First-principles data

When the orthorhombic Sc₅As₄Se (010) surface in Immm (10.8 Å film) is calculated with HSE (remark: doubtful: it includes the strain energy of another functional's geometry), the specific surface energy is 0.66 J m⁻².
We ran GGA-PBEsol on an Ag substitutional on Li (AgLi) (next to 4 Li and 4 Ni) in cubic Li₂NiIn in F4̄3m (1 in 16) and found that its mean density of states in a window of roughly ±0.4 eV centred on EF is 0.452 states/eV per atom.
We ran PET-OMAD-S (machine-learned potential) on monoclinic Pd₆Cu₃AgSb₂ in Cm and found that its formation energy per atom is -0.24 eV/atom.
We ran PET-OMAD-S (machine-learned potential) on rhombohedral ScHf₂Zr₄ in R3̄m and found that its G_VRH is 30.78 GPa, its aggregate Young's modulus Y (VRH) is 82.17 GPa, its stiffness matrix element C11 is 123.2 GPa, its stiffness matrix element C12 is 63.53 GPa, its stiffness matrix element C13 is 56.17 GPa and its stiffness matrix element C33 is 148.3 GPa.